compound & case & method & remark & log10 of net reaction events per site per second at 150 °C, disregarding competing reactions & log10 of net reaction events per site per second at 250 °C, disregarding competing reactions & log10 of net reaction events per site per second at 350 °C, disregarding competing reactions & log10 of net reaction events per site per second at 450 °C, disregarding competing reactions \\
\hline
bare Cu(111) & reaction C2H5S* → C2H5* + S* at a full inhibitor layer of ethanethiol (bound by EtSH → C2H5S* + ½ H2; 6.1 per nm²), 1.48 nm² cell & transition-state theory on optB88-vdW//r2SCAN+rVV10 & r2SCAN+rVV10 missed its lab check on layers' densities and losses; a higher saddle may lie on the way; a lower path may exist; a surface atom is also pulled from its site; the product can fall back, so it assumes a further step that takes 1 s; the products may lie far above their lowest places; with estimated vibrations & -4.4 & -3.6 & -3.1 & -2.7 \\